Calculations on the Ta-decorated Σ13 [1̄11](431) symmetrical tilt boundary in fcc copper (substituted for Cu, areal solute concentration 3.07 atoms/nm²) with DFT (r2SCAN) yield a smallest distance between an tantalum atom and any copper atom of 2.58 Å, a net atomic charge of the Ta solute from Bader analysis of 1.25 e and an expansion normal to the boundary relative to the clean boundary of 0.08 Å.